Relaxed structures from a DFT study of Ti on Ga's site in GaP (F-43m)

They can include metastable forms, forms that only their symmetry keeps from distorting, and reference structures, such as a clean host or a free molecule. Many lattices were held, and may come from another functional. Learned potentials proposed many of the starting structures, and made any amorphous part.

A supercell with the defect (107 Ga, 108 P and 1 Ti atoms, net moment 1 μB), relaxed in HSE06:
216
Lattice="0 0 16.3558 0 16.3559 0 -16.3559 0 0" pbc="T T T"
Ga -10.904 0 0
Ga -5.452 0 0
Ga -8.178 2.727 0
Ga -13.606 2.755 0.001
Ga -5.462 5.462 0.002
Ga 0 5.455 0
Ga -13.628 8.178 0
Ga -8.177 8.178 0
Ga -2.728 8.178 0
Ga -10.893 10.893 0.002
Ga 0 10.901 0
Ga -8.178 13.629 0
Ga -2.75 13.602 0.001
Ti -16.352 16.351 0.004
P -14.952 1.411 1.387
P -9.541 1.363 1.363
P -4.09 1.366 1.362
P -12.25 4.109 1.366
P -6.816 4.09 1.364
P -1.366 4.098 1.365
P -14.993 6.817 1.363
P -9.536 6.819 1.365
P -4.092 6.818 1.364
P -12.264 9.538 1.364
P -6.82 9.537 1.365
P -1.363 9.539 1.363
P -4.106 12.247 1.366
P -14.99 12.259 1.365
P -9.54 12.266 1.364
P -1.407 14.947 1.389
P -12.266 14.99 1.362
P -6.815 14.993 1.363
Ga -13.621 0.004 2.732
Ga -8.178 0 2.727
Ga -2.736 -0.002 2.733
Ga -10.902 2.727 2.726
Ga -5.453 2.726 2.727
Ga -0.003 2.749 2.741
Ga -13.628 5.458 2.727
Ga -8.178 5.451 2.728
Ga -2.729 5.457 2.729
Ga -10.902 8.178 2.728
Ga -5.454 8.178 2.728
Ga 0 8.178 2.728
Ga -13.628 10.899 2.729
Ga -8.178 10.905 2.728
Ga -2.728 10.898 2.727
Ga -16.354 13.607 2.741
Ga -10.903 13.63 2.727
Ga -5.454 13.629 2.726
P -12.26 1.363 4.094
P -6.816 1.363 4.09
P -1.361 1.364 4.086
P -14.991 4.103 4.099
P -9.54 4.089 4.091
P -4.09 4.089 4.089
P -12.265 6.817 4.092
P -6.816 6.814 4.091
P -1.364 6.818 4.092
P -14.992 9.538 4.092
P -9.54 9.542 4.091
P -4.091 9.539 4.092
P -12.267 12.267 4.089
P -6.816 12.267 4.091
P -1.365 12.252 4.1
P -14.995 14.992 4.086
P -9.54 14.993 4.09
P -4.096 14.992 4.094
Ga -10.901 0 5.455
Ga -5.455 -0.001 5.455
Ga 0 0 5.451
Ga -13.63 2.726 5.452
Ga -8.178 2.726 5.453
Ga -2.726 2.725 5.45
Ga -10.903 5.451 5.453
Ga -5.452 5.451 5.452
Ga -0.002 5.46 5.46
Ga -13.628 8.178 5.455
Ga -8.178 8.178 5.452
Ga -2.728 8.178 5.455
Ga -16.353 10.895 5.46
Ga -10.904 10.905 5.452
Ga -5.453 10.905 5.453
Ga -13.63 13.631 5.45
Ga -8.178 13.63 5.453
Ga -2.726 13.63 5.452
P -14.993 1.363 6.815
P -9.54 1.363 6.817
P -4.089 1.363 6.815
P -12.267 4.088 6.815
P -6.815 4.089 6.816
P -1.363 4.089 6.815
P -14.991 6.818 6.819
P -9.54 6.815 6.815
P -4.09 6.814 6.816
P -12.265 9.542 6.816
P -6.815 9.541 6.815
P -1.365 9.538 6.82
P -14.993 12.268 6.815
P -9.541 12.267 6.816
P -4.089 12.268 6.815
P -12.267 14.993 6.815
P -6.816 14.993 6.817
P -1.363 14.993 6.815
Ga -13.63 0 8.178
Ga -8.178 0 8.178
Ga -2.726 0 8.178
Ga -10.904 2.726 8.179
Ga -5.452 2.726 8.177
Ga 0 2.726 8.178
Ga -13.629 5.45 8.179
Ga -8.178 5.452 8.178
Ga -2.727 5.45 8.177
Ga -10.903 8.178 8.178
Ga -5.453 8.178 8.178
Ga 0 8.178 8.178
Ga -13.629 10.906 8.177
Ga -8.178 10.904 8.178
Ga -2.727 10.905 8.179
Ga -10.904 13.63 8.177
Ga -5.452 13.63 8.179
Ga 0 13.63 8.178
P -12.267 1.363 9.541
P -6.816 1.363 9.539
P -1.363 1.363 9.541
P -14.993 4.088 9.541
P -9.541 4.089 9.54
P -4.089 4.088 9.541
P -12.265 6.814 9.54
P -6.815 6.815 9.54
P -1.364 6.817 9.537
P -14.991 9.538 9.536
P -9.54 9.541 9.54
P -4.09 9.542 9.54
P -12.267 12.268 9.541
P -6.815 12.267 9.54
P -1.363 12.267 9.541
P -14.993 14.993 9.541
P -9.54 14.993 9.539
P -4.089 14.993 9.541
Ga -10.901 -0.001 10.901
Ga -5.455 0.001 10.901
Ga 0 0 10.905
Ga -13.63 2.725 10.905
Ga -8.178 2.726 10.902
Ga -2.726 2.726 10.904
Ga -16.354 5.46 10.896
Ga -10.903 5.451 10.903
Ga -5.453 5.451 10.903
Ga -13.628 8.178 10.901
Ga -8.178 8.178 10.903
Ga -2.728 8.178 10.901
Ga -10.903 10.905 10.902
Ga -5.452 10.905 10.904
Ga -0.002 10.896 10.896
Ga -13.63 13.63 10.904
Ga -8.177 13.63 10.903
Ga -2.726 13.631 10.906
P -14.995 1.364 12.27
P -9.54 1.363 12.265
P -4.095 1.363 12.262
P -12.267 4.089 12.267
P -6.816 4.089 12.265
P -1.365 4.102 12.257
P -14.992 6.818 12.264
P -9.54 6.814 12.265
P -4.091 6.816 12.264
P -12.264 9.539 12.263
P -6.816 9.542 12.265
P -1.364 9.538 12.264
P -14.991 12.253 12.256
P -9.54 12.267 12.265
P -4.089 12.267 12.267
P -12.26 14.993 12.261
P -6.816 14.993 12.266
P -1.361 14.993 12.27
Ga -8.178 0 13.629
Ga -2.734 0.004 13.625
Ga -10.903 2.726 13.629
Ga -5.454 2.727 13.63
Ga 0.002 2.747 13.616
Ga -13.628 5.457 13.627
Ga -8.178 5.451 13.628
Ga -2.728 5.457 13.629
Ga -10.902 8.178 13.628
Ga -5.454 8.178 13.628
Ga 0 8.178 13.628
Ga -13.628 10.898 13.629
Ga -8.178 10.905 13.628
Ga -2.728 10.899 13.627
Ga -10.902 13.629 13.63
Ga -5.453 13.63 13.629
Ga -0.003 13.608 13.615
Ga -13.621 16.354 13.623
P -12.265 1.366 14.994
P -6.815 1.363 14.993
P -1.401 1.406 14.972
P -14.99 4.097 14.991
P -9.54 4.09 14.992
P -4.106 4.108 14.99
P -12.264 6.818 14.991
P -6.82 6.819 14.991
P -1.363 6.817 14.993
P -14.993 9.539 14.993
P -9.535 9.536 14.991
P -4.092 9.538 14.992
P -12.249 12.246 14.99
P -6.816 12.266 14.992
P -1.366 12.259 14.991
P -14.95 14.946 14.967
P -9.541 14.993 14.993
P -4.09 14.99 14.993
Ga -2.748 2.753 16.354
Ga -10.893 5.463 16.353
Ga -5.463 10.893 16.353
Ga -13.605 13.601 16.354
